Formula; Method; Remark; Φ_Bp [eV]
Hf3Ni on amorphous HfO2; r2SCAN with HSE06 band edges; "a learned potential made the glass; doubtful"; 4.386